Simulation summary

SnS2, sheet / MACE-MPA-0 (machine-learned potential) / lowest optical phonon at the zone centre (negative if imaginary): 193.2 cm⁻¹